Computed values

compound & space group & method & result \\
\hline
tetragonal Zn5Pt2Ir & I4/mmm & r²SCAN & unscreened Drude ħω_p 6.59 eV; smallest principal Drude plasma energy ħω_p 4.88 eV; lowest plasmon energy ħω_pl 12.89 eV; LSPR quality factor −ε′/ε″ (λ = 633 nm) 0.51; fraction of incident sunlight absorbed by an opaque specimen 32 %; visible transmittance T_vis at a film thickness of 10 nm 32 % \\
orthorhombic In5CuCa6 & Cmmm & r²SCAN & unscreened Drude ħω_p 5.13 eV; smallest principal Drude plasma energy ħω_p 4.73 eV; lowest plasmon energy ħω_pl 10.72 eV; LSPR quality factor −ε′/ε″ (λ = 633 nm) 0.58; fraction of incident sunlight absorbed by an opaque specimen 33 %; visible transmittance T_vis at a film thickness of 10 nm 36 % \\
hexagonal Ag2Mg3Ca & P63/mmc & r²SCAN & unscreened Drude ħω_p 5.84 eV; smallest principal Drude plasma energy ħω_p 5.36 eV; lowest plasmon energy ħω_pl 8.46 eV; LSPR quality factor −ε′/ε″ (λ = 633 nm) 1.3; fraction of incident sunlight absorbed by an opaque specimen 22 %; visible transmittance T_vis at a film thickness of 10 nm 30 % \\
SrMnCuAs2 & I-4m2 & r²SCAN & unscreened Drude ħω_p 3.31 eV; smallest principal Drude plasma energy ħω_p 3.05 eV; lowest plasmon energy ħω_pl 14.73 eV; fraction of incident sunlight absorbed by an opaque specimen 62 %; visible transmittance T_vis at a film thickness of 10 nm 49 %; width of the energy range where the principal components of Re ε differ in sign 0.00 eV \\
hexagonal IrLaAs & P63/mmc & r²SCAN & unscreened Drude ħω_p 4.39 eV; smallest principal Drude plasma energy ħω_p 2.97 eV; lowest plasmon energy ħω_pl 13.98 eV; fraction of incident sunlight absorbed by an opaque specimen 48 %; visible transmittance T_vis at a film thickness of 10 nm 39 %; width of the energy range where the principal components of Re ε differ in sign 0.00 eV \\
orthorhombic Al2PtSc & Cmcm & r²SCAN & unscreened Drude ħω_p 4.10 eV; smallest principal Drude plasma energy ħω_p 3.14 eV; lowest plasmon energy ħω_pl 16.02 eV; LSPR quality factor −ε′/ε″ (λ = 633 nm) 0.14; fraction of incident sunlight absorbed by an opaque specimen 43 %; visible transmittance T_vis at a film thickness of 10 nm 26 % \\
trigonal Ga2Ti7 & P-3m1 & r²SCAN & unscreened Drude ħω_p 2.20 eV; smallest principal Drude plasma energy ħω_p 2.03 eV; lowest plasmon energy ħω_pl 16.75 eV; fraction of incident sunlight absorbed by an opaque specimen 44 %; visible transmittance T_vis at a film thickness of 10 nm 19 %; width of the energy range where the principal components of Re ε differ in sign 0.00 eV \\
SrMg2Au2In & P-3m1 & r²SCAN & unscreened Drude ħω_p 5.08 eV; smallest principal Drude plasma energy ħω_p 3.56 eV; lowest plasmon energy ħω_pl 9.23 eV; LSPR quality factor −ε′/ε″ (λ = 633 nm) 0.16; fraction of incident sunlight absorbed by an opaque specimen 32 %; visible transmittance T_vis at a film thickness of 10 nm 20 % \\
tetragonal GaIr4Sr2Ge3 & P-4m2 & r²SCAN & unscreened Drude ħω_p 3.90 eV; smallest principal Drude plasma energy ħω_p 2.73 eV; lowest plasmon energy ħω_pl 14.54 eV; LSPR quality factor −ε′/ε″ (λ = 633 nm) 0.16; fraction of incident sunlight absorbed by an opaque specimen 42 %; visible transmittance T_vis at a film thickness of 10 nm 28 % \\
trigonal In2Pt3RhY2 & P3m1 & r²SCAN & unscreened Drude ħω_p 4.07 eV; smallest principal Drude plasma energy ħω_p 3.53 eV; lowest plasmon energy ħω_pl 12.37 eV; LSPR quality factor −ε′/ε″ (λ = 633 nm) 0.25; fraction of incident sunlight absorbed by an opaque specimen 39 %; visible transmittance T_vis at a film thickness of 10 nm 30 % \\
MgZrSn & Pnma & r²SCAN & unscreened Drude ħω_p 2.37 eV; smallest principal Drude plasma energy ħω_p 2.07 eV; lowest plasmon energy ħω_pl 14.52 eV; fraction of incident sunlight absorbed by an opaque specimen 48 %; visible transmittance T_vis at a film thickness of 10 nm 25 %; width of the energy range where the principal components of Re ε differ in sign 0.00 eV \\
MgTiPdZn & F-43m & r²SCAN & unscreened Drude ħω_p 3.49 eV; lowest plasmon energy ħω_pl 13.17 eV; LSPR quality factor −ε′/ε″ (λ = 633 nm) 0.14; fraction of incident sunlight absorbed by an opaque specimen 43 %; visible transmittance T_vis at a film thickness of 10 nm 33 %; mean imaginary part of the interband dielectric function from 800 to 2500 nm 45 \\
orthorhombic In2Ag5Sr & Immm & r²SCAN & unscreened Drude ħω_p 5.58 eV; smallest principal Drude plasma energy ħω_p 5.07 eV; lowest plasmon energy ħω_pl 7.33 eV; LSPR quality factor −ε′/ε″ (λ = 633 nm) 1.5; fraction of incident sunlight absorbed by an opaque specimen 24 %; visible transmittance T_vis at a film thickness of 10 nm 37 % \\
rhombohedral Ru4Zr3Hf & R-3m & r²SCAN & unscreened Drude ħω_p 4.51 eV; lowest plasmon energy ħω_pl 12.76 eV; fraction of incident sunlight absorbed by an opaque specimen 46 %; visible transmittance T_vis at a film thickness of 10 nm 22 %; width of the energy range where the principal components of Re ε differ in sign 0.00 eV; mean imaginary part of the interband dielectric function from 800 to 2500 nm 29 \\
hexagonal Al6Zr2Y & P6/mmm & r²SCAN & unscreened Drude ħω_p 4.48 eV; smallest principal Drude plasma energy ħω_p 2.73 eV; lowest plasmon energy ħω_pl 15.83 eV; fraction of incident sunlight absorbed by an opaque specimen 46 %; visible transmittance T_vis at a film thickness of 10 nm 25 %; width of the energy range where the principal components of Re ε differ in sign 0.00 eV \\
tetragonal Ru2YSiP & I4mm & r²SCAN & unscreened Drude ħω_p 4.79 eV; smallest principal Drude plasma energy ħω_p 4.15 eV; fraction of incident sunlight absorbed by an opaque specimen 49 %; visible transmittance T_vis at a film thickness of 10 nm 31 %; mean imaginary part of the interband dielectric function from 800 to 2500 nm 19 \\